Simulation summary

| Compound | Case | Theory | Remark | Mean ICOHP per S-Au bond, added S with 3 Au neighbors [eV] | Mean sulfur–gold bond order (ICOBI) for added sulfur bound to 3 Au |
|---|---|---|---|---|---|
| S/Au(100) with 5.9 S atoms nm⁻² adsorbed on the originally clean surface | cell area 1.34 nm² | r2SCAN+rVV10 | a rebuilt layer, which a real surface needn't reach; from a provisional projection | -2.76 | 0.46 |